Simulation summary

TiCl4 adsorbed on fluorinated monoclinic ZrO2(-111), with 18.0 F per nm², coverage 0.75 per nm², intact by RPA+rSE@PBEsol//r²SCAN+rVV10 (remark: not checked against measurements; partly dissociated, with a bond stretched by over 18%; the surface is metastable, as it has a lower form; a bond of the surface opens) => adsorption energy (negative if bound) -1.16 eV
Ru(EtCp)2 adsorbed on bare rutile SnO2(110), molecular adsorbate, areal density 0.78 nm⁻² by r²SCAN+rVV10 (remark: not checked against measurements; depends on the slab's thickness) => adsorption energy (negative if bound) -1.75 eV
HNMe2 adsorbed on fluorinated wurtzite ZnO(10-10), with 11.9 F per nm², molecular adsorbate, areal density 0.75 nm⁻² by rev-vdW-DF2//r²SCAN+rVV10 (remark: not checked against measurements; the surface is metastable, as it has a lower form; a bond of the surface opens) => adsorption energy (negative if bound) -1.50 eV
Mo(CO)6 on clean monoclinic HfO2(-111), molecular adsorbate, areal density 0.76 nm⁻² by HSE06-D3//r²SCAN+rVV10 (remark: not checked against measurements) => adsorption energy (negative if bound) -1.61 eV
CH3CHCHC(CH3)O adsorbed on Al-terminated θ-CuAl2(001) by optB88-vdW//rev-vdW-DF2 (remark: the same calculation in rev-vdW-DF2 missed its lab check) => adsorption energy (negative if bound) -2.46 eV, formation energy (against CH4(g), H2O(g) and H2(g)) 2.85 eV
Me2S adsorbed on α-cristobalite SiO2(101) with 4.9 single silanols per nm², molecular adsorbate, areal density 0.61 nm⁻² by rev-vdW-DF2//r²SCAN+rVV10 (remark: the same calculation in r2SCAN+rVV10 missed its lab check) => adsorption energy (negative if bound) -0.59 eV
Al(CH2CHCH2)Cl2 on the mixed aluminum/nickel-terminated NiAl (110) surface by rev-vdW-DF2 (remark: this method missed its lab check) => adsorption energy (negative if bound) -1.91 eV, formation energy (against Al(s), CH4(g), HCl(g) and H2(g)) -0.66 eV
SiH4 on β-Si3N4(0001) with surface coverages of 6.0 OH/nm² and 6.0 NH/nm², molecular adsorbate, areal density 0.67 nm⁻² by HSE06-D3//r²SCAN+rVV10 (remark: not checked against measurements; the surface is metastable, as it has a lower form) => adsorption energy (negative if bound) -0.33 eV
SiCl2I2 adsorbed on Ni/Si-terminated NiSi(111) by optB88-vdW//rev-vdW-DF2 (remark: the same calculation in rev-vdW-DF2 missed its lab check) => adsorption energy (negative if bound) -0.78 eV, formation energy (against HCl(g), SiH4(g), HI(g) and H2(g)) -3.73 eV
IrF5 adsorbed on Ir(111) by r²SCAN+rVV10//rev-vdW-DF2 (remark: the same calculation in rev-vdW-DF2 missed its lab check) => adsorption energy (negative if bound) -4.31 eV, formation energy (against Ir(s), HF(g) and H2(g)) 2.02 eV
N-precovered Mo(110) (8.0 N per nm²) with adsorbed MoBr3, 1.12 nm² surface supercell by r²SCAN+rVV10//rev-vdW-DF2 (remark: the same calculation in rev-vdW-DF2 missed its lab check on clean surfaces; an adsorbed state may be short-lived) => adsorption energy (negative if bound) -4.05 eV
HfCp(NMe2)3 adsorbed on bare MgO(100), molecular adsorbate, areal density 0.71 nm⁻² by rev-vdW-DF2//r²SCAN+rVV10 (remark: not checked against measurements) => adsorption energy (negative if bound) -0.60 eV
adsorbed O2 on Ru(0001) by optB88-vdW//rev-vdW-DF2 (remark: the same calculation in rev-vdW-DF2 missed its lab check; some starts fell apart, so it may be short-lived) => adsorption energy (negative if bound) -1.02 eV, formation energy (against H2O(g) and H2(g)) 3.75 eV
SiMe2(NMe2)2 adsorbed on bare AlN(10-10), molecular adsorbate, areal density 1.08 nm⁻² by HSE06-D3//r²SCAN+rVV10 (remark: not checked against measurements; at best metastable, as a reacted form is lower in r2SCAN+rVV10) => adsorption energy (negative if bound) -2.82 eV
NH2 adsorbed on Ge(100)-(2×1), with one H on each dimer atom, coverage 0.78 per nm², intact by HSE06-D3//r²SCAN+rVV10 (remark: not checked against measurements; at best metastable, as a reacted form is lower in r2SCAN+rVV10; a bond of the surface opens) => adsorption energy (negative if bound) -1.34 eV
HNMe2 adsorbed on bare bixbyite Y2O3(111), molecular adsorbate, areal density 0.52 nm⁻² by r²SCAN+rVV10 => adsorption energy (negative if bound) -1.25 eV